{"formula": "Fe", "sg": "Im-3m", "case": "cleavage through a sheet of Al on Fe sites in the (100) plane, 3.22 Al per nm² or 1 per 4 primitive cells of the plane, neutral cell, cut between atomic planes 1.39 Å apart", "xc": "PBEsol", "remark": "not checked against measurements", "change in rigid work of separation per Al atom relative to the pure crystal [eV]": -0.91, "theoretical cohesive strength for rigid-block separation [GPa]": 37.4, "relative change in peak traction with respect to the pure crystal [%]": -8.8}
{"formula": "near-interfacial C_i defect in the SiO2-on-4H-SiC(1-100) structure", "case": "1.2 Å inward from interface 2 in amorphous SiO2, bonded to 1 C + 3 Si at q = +2 and to 4 Si at q = -2", "xc": "HSE06", "remark": "one site in one model; includes a wider rearrangement of the stack; the defect moves or rebonds away from this site; not converged with the cell's size; this method missed its lab check", "E(+1/0) − E_V in terms of the 4H-SiC valence band edge [eV]": 1.26, "+1/0 charge-transition level with respect to the 4H-SiC CBM, positive below it [eV]": 1.88, "(+1/0) charge transition level above the VBM of amorphous SiO2 [eV]": 3.76, "E_C − E_t (+1/0, a-SiO2) [eV]": 3.72, "E(0/-1) − E_V in terms of the 4H-SiC valence band edge [eV]": 1.76, "0/-1 charge-transition level with respect to the 4H-SiC CBM, positive below it [eV]": 1.37}
{"formula": "alpha-quartz SiO2", "case": "Cu–Sn complex (Cu_i–Sn_Si), charge 0, spin 1/2, about C1 symmetry, nucleus: Sn with 4 O at 1.96 to 2.11 Å, part of the defect and with the most spin", "xc": "PBEsol on HSE06 geometries", "remark": "this charge is never the stable one; the isotropic part lacks core polarization", "isotropic component of the tin-119 hyperfine tensor [MHz]": -14210, "anisotropic ¹¹⁹Sn hyperfine coupling constant b (A∥ = a + 2b) [MHz]": -160}
{"formula": "bixbyite Sc2O3", "case": "Li dopant on a Sc site, site 8a, first coordination shell 6 × O, average site–O distance 2.12 Å", "xc": "r²SCAN", "lithium Bader net charge at a total defect charge of +2 [e]": 0.90, "lithium Bader net charge at a total defect charge of -2 [e]": 0.91}
{"formula": "cation-codoped polar orthorhombic ZrO2 containing La (6.25% of cation sites) and Nb (6.25% of cation sites)", "case": "(001) film, ε_xx = ε_yy = +2%, single SQS cell (Zr28La2Nb2O64), lowest unconstrained switching pathway found, 32 f.u. switched", "xc": "LDA", "remark": "not checked against measurements; the path passes a structure below both polar states", "polarization switching barrier [meV per formula unit]": 16.1}
{"formula": "Ta transport along the Σ9 (221) symmetric [1-10]-tilt grain boundary in face-centered cubic Rh", "xc": "RPBE", "remark": "the same calculation in r2SCAN missed its lab check", "substitutional Ta energy relative to the most stable Ta site there [eV]": 0.00, "excess energy of the Ta_Rh–V_Rh defect complex over the most favorable Ta state there [eV]": 1.30, "excess energy of interstitial or interstitialcy Ta over the most favorable Ta state there [eV]": 1.83}
{"formula": "amorphous In-Zn oxide (In:Zn = 1:5)", "case": "O atom (bonded to 1 In and 3 Zn; 3.51 Å from the defect) at an O vacancy holding one H (charge +1; as H on metal; the missing O was bonded to 2 In and 1 Zn; nearest metals Zn at 2.0 Å, In at 2.1 Å, In at 2.5 Å, Zn at 2.8 Å and Zn at 3.2 Å)", "xc": "r²SCAN", "remark": "not checked against measurements; a learned potential made the glass; without the cell's charged background, about 0.2 eV higher per unit of positive charge; with the core hole its sign may differ", "initial-state O 1s binding energy relative to the average for oxygen in the defect-free film [eV]": 0.10, "initial-state ΔBE(O 1s) vs. the same atom without the defect [eV]": 0.03}
{"formula": "bare hexagonal La2O3(0001)", "case": "surface O atom (bonded to O and 3 La; 1.4 Å below the adsorbate-free surface's top heavy atom) beside reacted F2 (split into 2 × F (on La)), coverage 0.83 per nm²", "xc": "r2SCAN ΔSCF on r2SCAN+rVV10 geometries", "remark": "its lab check passed, but had no case like this; the substrate's O line converged slowly; other products may be lower", "O 1s CLS in the initial-state approximation, relative to the substrate peak [eV]": 2.62}
{"formula": "Si", "sg": "No. 227", "case": "platinum interstitial at the extrinsic Frank partial, Burgers vector 1/3⟨111⟩, line along ⟨110⟩, fault plane (111), core structure: 5/7 ring, with every atom fourfold, one defect per 15.4 Å of line", "xc": "r²SCAN", "distance between Pt and its closest neighboring atom at the core, charge 0 [Å]": 2.32, "Löwdin charge on Pt at the dislocation core in charge state 0 [e]": 0.36, "core-centre distance of the minimum-energy site, charge 0 [Å]": 2.2, "excess Voronoi volume, in the undecorated dislocation core, of the lowest-energy site for defect charge 0 [%]": 2.5}
{"formula": "Zr- and O-deficient SrZrO3 perovskite (1 V_Zr and 2 V_O in 8 formula units)", "case": "lowest-energy config. found, stress = 0, SG P1, pseudocubic a ≤ b ≤ c", "xc": "LDA", "remark": "not checked against measurements; the perovskite cell is partly reconstructed; an anion lies between two sites, so this means little; includes local shifts around the defects", "average polar shift of Zr in the a direction [Å]": 0.051, "mean polar off-centring of zirconium along the b axis [Å]": 0.304, "mean Zr polar displacement ⟨u_c⟩ [Å]": 0.077, "point-charge polarization with formal ionic charges [μC/cm2]": 53.7}
{"formula": "*Mo(PF3)6 → *Mo(PF3)5 + *PF3 on the Si-terminated (112) facet of tetragonal-phase MoSi2", "xc": "harmonic transition-state theory on RPBE//rev-vdW-DF2", "log10 of the reactive sticking coefficient at 300 °C": -22.3}
{"formula": "Σ = 13 (431)[-111] symmetrical tilt grain boundary decorated with silver in face-centred cubic Cu", "case": "on Cu sites, solute coverage 3.07 atoms/nm²", "xc": "LAK + Landauer transport", "remark": "the same calculation in r2SCAN missed its lab check on pure metals' clean boundaries; may not be converged", "Δγ_GB (specific resistance change from the clean GB) [fΩ m²]": 0.028, "specific resistance [fΩ m²]": 0.175, "R̄ [%]": 16.8, "Landauer conductance per unit area [×10¹⁵ S/m²]": 0.9608}
{"formula": "single In atom adsorbed at a close-packed step of Ag(100)", "xc": "transition-state theory on r2SCAN+rVV10", "remark": "this method missed its lab check on barriers; the prefactor is assumed, and may be tenfold off", "step-edge exchange rate per path for adatom descent at 25 °C [s⁻¹]": 1.6e+06, "step-edge exchange rate per path for adatom descent at 100 °C [s⁻¹]": 2.7e+07, "step-edge exchange rate per path for adatom descent at 250 °C [s⁻¹]": 7e+08, "step-edge exchange rate per path for adatom descent at 400 °C [s⁻¹]": 4.3e+09}
{"formula": "amorphous mixed oxide of indium, gallium and zinc in the atomic proportions 4:1:1", "case": "O atom (bonded to 3 In at 2.08 to 2.33 Å), undefected host, quenched structure no. 7", "xc": "r²SCAN", "remark": "such values missed their lab check; a learned potential made the glass", "electric quadrupole coupling constant C_Q of the O-17 nucleus [MHz]": -2.46, "asymmetry parameter η of the electric field gradient tensor": 0.58}
{"formula": "gaseous HfMe4", "case": "name: tetramethylhafnium", "xc": "binary-encounter-Bethe (BEB) theory on G0W0 levels//ωB97X-D3(BJ)", "remark": "not checked against measurements", "Maxwellian-averaged ionization rate coefficient at an electron temperature of 2 eV [m³/s]": 6e-16, "Maxwellian-averaged ionization rate coefficient at an electron temperature of 3 eV [m³/s]": 4.7e-15, "Maxwellian-averaged ionization rate coefficient at an electron temperature of 5 eV [m³/s]": 2.9e-14, "Maxwellian-averaged ionization rate coefficient at an electron temperature of 10 eV [m³/s]": 1.4e-13}
{"formula": "(10-10)-oriented beta-Si3N4 with surface concentrations of 4.5 NH2/nm2 and 4.5 NH/nm2", "case": "reaction N-H* + WF6 → N-WF5* + HF (first ligand exchange), in-plane supercell area of 1.32 nm²", "xc": "r2SCAN+rVV10", "highest occupied level of the slab relative to the vacuum level before the reaction [eV]": -4.84, "pre-reaction slab LUMO (vs. vacuum) [eV]": -0.72}